Computed values

rVV10 gives the (110) surface of zinc-blende GaSb [F-43m] (17.3 Å film) an IP of 4.5 eV. Experimentally, it has an ionisation energy of 4.76 eV (single crystal, (110) face, photoelectric threshold).